Calculated properties

crystal & symmetry & system & theory & remark & result \\
\hline
amorphous In-Zn oxide (In:Zn = 5:1) & - & O atom (bonded to 3 In and 1 Zn; 2.96 Å from the defect) at an O vacancy (charge +2; the missing O was bonded to 3 In and 1 Zn; nearest metals Zn at 1.3 Å, In at 2.3 Å, In at 2.4 Å, In at 2.9 Å and Zn at 3.2 Å) & LAK on r2SCAN geometries & such values missed their lab check; a learned potential made the glass; includes a lasting rearrangement of the glass & ¹⁷O C_Q 4.32 MHz \\
Ga$_2$O$_3$ (amorphous) & - & O atom (neighbours Ga at 1.79 Å (which has 4 O), Ga at 1.87 Å (5 O), Ga at 2.02 Å (4 O); 2.72 Å from the defect) at an O vacancy holding one H (charge 0; as H on metal; the missing O was bonded to 3 Ga; nearest metals Ga at 1.5 Å, Ga at 1.7 Å, Ga at 2.7 Å, Ga at 2.8 Å and Ga at 3.4 Å) & HSE06 on r2SCAN geometries & a learned potential made the glass; this form is never the stable one in HSE06 & s-channel spin population in the atom's projector augmented-wave sphere 0.006 electrons; p-projected spin density integrated over the atomic PAW sphere 0.045 electrons \\
fluorinated ($\bar{1}$11) facet of m-HfO$_2$ carrying 18.3 F per square nanometre & - & ligand transfer F* + HBr → Br* + HF, which hands Br to a top Hf atom (originally bonded to 5 F and 3 O), lateral cell area of 1.31 nm² & ωB97M-V//r2SCAN+rVV10 & not checked against measurements; a surface atom is also pulled from its site; other bonds change too; the starting site has a lower form; the surface is metastable, as it has a lower form & E(adsorbed products) − E(separated reactants) 0.22 eV \\
amorphous GaZnO_x (Ga/Zn = 2/1) & - & O atom (bonded to 2 Ga and 2 Zn; 3.88 Å from the defect) at interstitial H (charge -1; as a hydroxyl; nearest metals Ga at 2.4 Å, Zn at 2.5 Å, Zn at 2.7 Å, Ga at 3.2 Å and Ga at 3.2 Å) & LAK on r2SCAN geometries & such values missed their lab check; a learned potential made the glass; metals trap two of the electrons & ¹⁷O C_Q -3.40 MHz \\
Ti solutes at the coherent Σ3 (112) twin, tilt axis [1$\bar{1}$0], in bcc W & - & solute coverage of 1.36 nm⁻² & RPBE & the same calculation in r2SCAN missed its lab check; the solute's site lies off the boundary plane & minimum segregation energy over all sites, relative to the most stable bulk W site (negative if bound) 0.17 eV \\
α-cristobalite SiO2(101) with 4.9 single silanols per nm² & - & reaction O-W(NtBu)2(NMe2)* + O3 → O-W(NtBu)2(NMeCH2-OOOH)* (oxidant's insertion; following O-H* + W(NtBu)2(NMe2)2 → O-W(NtBu)2(NMe2)* + HNMe2; the grafted W is bonded to one O of the surface), 1.63 nm² cell & r2SCAN+rVV10 & not checked against measurements; a higher saddle may lie on the way; a lower path may exist; one determinant describes ozone poorly & E$_{TS}$ relative to separated reactants -0.30 eV; ΔE‡_rev 1.75 eV \\
reaction SiH3N(CH3)2* → N(CH3)2* + SiH3* on Si-terminated C54-TiSi2(111) precovered with 3.7 N(CH3)2 per nm² & - & simulation cell of 1.36 nm² in the surface plane & RPBE//rev-vdW-DF2 & an adsorbed state may be short-lived; it may split as it lands; the layer rearranges into a higher form than its reference, and a lower one may exist; the barrier may be far too high, as the top wasn't joined to the reactant; no saddle, as the path falls straight to the products; the reactant is unbound in this method, so this means little & maximum energy along the proposed reaction path, relative to the adsorbed reactant 1.89 eV \\
TiF$_4$/SiH$_4$ thermal ALD of Ti$_5$Si$_3$ (TiF$_4$ dosed first) on Si/Ti-terminated Ti$_5$Si$_3$(0001) & - & doses: 10 Pa for 2 s then 100 Pa for 10 s, with 5 s purges & a mean-field microkinetic model on r2SCAN+rVV10//rev-vdW-DF2 (worse than guessing on published processes) & this model missed its lab check; some by-products' volatility is assumed; self-limited growth, off the film's composition; the outcome rests on a by-product's vapour pressure, which is very unsure & net growth per cycle of silicon at a deposition temperature of 400 °C 7.1 atoms/nm²; net growth per cycle of titanium at a deposition temperature of 400 °C 3.5 atoms/nm² \\
β-Si3N4(0001) with 6.0 NH2 and 6.0 NH per nm² & - & band of the antisymmetric Hf-N stretch of NH2 bonded to Hf (2 modes per cell) at the reacting site after the step N-HfCl(NH2)2* + NH3 → N-Hf(NH2)3* + HCl (earlier: HfCl4 binds at N-H and loses Cl as HCl, then NH3 replaces the grafted group's Cl with NH2, releasing HCl (twice)), 1.5 nm² cell & GGA-PBEsol & not checked against measurements; the product may have lower forms; less sure, as it couples to atoms that were held; rough, from few k-points & IR band intensity per simulation cell (sum over both field directions parallel to the surface) 37 km/mol \\
HfC (hafnium carbide) & Fm$\bar{3}$m, no. 225 & Cr solute, chemical potentials bounded by the elemental phases or spontaneous vacancy formation, competing compounds not considered & r²SCAN & this method missed its lab check; this route is in doubt & Hf-rich equilibrium activation enthalpy of diffusion via V_Hf, with its most stable site as the zero of energy 12.39 eV; equilibrium activation energy for diffusion by the Hf vacancy mechanism, relative to its most stable site (C-rich limit) 10.95 eV \\
4H-SiC & P6$_3$mc, no. 186 & ($\mathrm{N_{i}}$ + $\mathrm{S_{C}}$) complex, 4H polytype, charge 0, spin 1/2, on the hexagonal site of C, about C1 symmetry, nucleus: C with 4 Si at 1.86 to 1.90 Å, 1.86 Å from the atom with the most spin & DD-PBE0 on HSE06 geometries & this charge is never the stable one & spin density integrated over the atom's Voronoi cell 0.029 electrons \\
bare rutile TiO$_2$(110) & - & ordered monolayer of the carboxylic acid C12H24O2 (R-COOH → RCOO* + H*, R = undecyl, H* on a surface anion) & BEEF-vdW on rev-vdW-DF2 geometries & not checked against measurements; sensitive to the slab's thickness; a small difference, which magnifies errors; at one density or more, not every molecule is bonded to the surface; at one density or more, protons moved, so the layer isn't quite the equation's product & grafting energy per additional molecule between grafting densities of 3.49 and 5.23 nm⁻² (negative = favourable) -1.0 eV \\